We ran r²SCAN+rVV10 on ordered In0.5Al0.5GeSe in R3m and found that its shear modulus μ is 22 GPa and its Young's modulus E is 55 GPa.
When WO2 in P21/c is calculated with r²SCAN+U, the shear modulus μ is 79 GPa and the Young's modulus E is 201 GPa.
When V2W8Mo2O35 in P1 is calculated with r²SCAN+rVV10, the shear modulus μ is 31 GPa and the Young's modulus E is 76 GPa.
When Zr2Si2TeSe in P4mm is calculated with r²SCAN, the shear modulus μ is 47 GPa and the Young's modulus E is 109 GPa.
We ran r²SCAN on RbCuHfS3 in Cmcm and found that its shear modulus μ is 30 GPa and its Young's modulus E is 73 GPa.
We ran r²SCAN+rVV10 on BaLa2ZnSe5 in I4/mcm and found that its shear modulus μ is 30 GPa and its Young's modulus E is 76 GPa.
We ran r²SCAN on NaAlSi2N4 in Pc and found that its shear modulus μ is 113 GPa and its Young's modulus E is 283 GPa.
When K2(NO2)Br in Pbca is calculated with r²SCAN+rVV10, the shear modulus μ is 6 GPa and the Young's modulus E is 17 GPa.
We ran r²SCAN on Ba3Ir2Ga3 in Cmcm and found that its shear modulus μ is 14 GPa and its Young's modulus E is 38 GPa.
We ran r²SCAN+rVV10 on Ba3Cu2Ge2O3 in I4/mmm and found that its shear modulus μ is 40 GPa and its Young's modulus E is 103 GPa.
We ran r²SCAN+rVV10 on SiOSe3 in P31 and found that its shear modulus μ is 6 GPa and its Young's modulus E is 15 GPa.
We ran r²SCAN on Tl2AlF5 in P4/mmm and found that its shear modulus μ is 16 GPa and its Young's modulus E is 41 GPa.
We ran r²SCAN+rVV10 on AgGaCl4 in P21/c and found that its shear modulus μ is 5 GPa and its Young's modulus E is 14 GPa.
We ran r²SCAN on NiGa32As32 in R3m and found that its shear modulus μ is 46 GPa and its Young's modulus E is 114 GPa.
When Ti4C3N in C2/m is calculated with r²SCAN, the shear modulus μ is 212 GPa and the Young's modulus E is 505 GPa.
We ran r²SCAN+rVV10 on ZnSnP2 in P31m and found that its shear modulus μ is 42 GPa and its Young's modulus E is 106 GPa.
When MoTeO6 in P321 is calculated with r²SCAN+U, the shear modulus μ is 83 GPa and the Young's modulus E is 192 GPa.
We ran r²SCAN+U on Sn8W8O33 in P1 and found that its shear modulus μ is 41 GPa and its Young's modulus E is 102 GPa.
When K2Pb2O3 in I213 is calculated with r²SCAN+rVV10, the shear modulus μ is 17 GPa and the Young's modulus E is 43 GPa.
When Sr2Ga2Se5 in Pbca is calculated with r²SCAN+rVV10, the shear modulus μ is 23 GPa and the Young's modulus E is 58 GPa.
When NaTaN2 in P-62m is calculated with r²SCAN, the shear modulus μ is 15 GPa and the Young's modulus E is 43 GPa.
We ran r²SCAN on Y2Co3Al9 in Cmcm and found that its shear modulus μ is 85 GPa and its Young's modulus E is 206 GPa.
When Li2Ni5H3 in I4/mmm is calculated with r²SCAN, the shear modulus μ is 57 GPa and the Young's modulus E is 141 GPa.
We ran r²SCAN+rVV10 on CaBeSi2S6 in P4/nbm and found that its shear modulus μ is 25 GPa and its Young's modulus E is 62 GPa.
We ran r²SCAN+rVV10 on YSF in P213 and found that its shear modulus μ is 38 GPa and its Young's modulus E is 100 GPa.
We ran r²SCAN on Sc2AsS in P63/mmc and found that its shear modulus μ is 67 GPa and its Young's modulus E is 163 GPa.
When Al5GeP4 in I-4 is calculated with PBEsol, the shear modulus μ is 16 GPa and the Young's modulus E is 45 GPa.
We ran r²SCAN+U on CuVO3 in C2/m and found that its shear modulus μ is 31 GPa and its Young's modulus E is 85 GPa.
We ran r²SCAN+rVV10 on C2O5F2 in P41212 and found that its shear modulus μ is 10 GPa and its Young's modulus E is 25 GPa.
We ran r²SCAN+rVV10 on LiCu4Mg9BeAl5Te20 in P1 and found that its shear modulus μ is 18 GPa and its Young's modulus E is 48 GPa.
We ran r²SCAN on Ca6CrRuN6 in R3 and found that its shear modulus μ is 60 GPa and its Young's modulus E is 150 GPa.
When Rb2CoWTe2O12 in C2/m is calculated with r²SCAN+U, the shear modulus μ is 91 GPa and the Young's modulus E is 220 GPa.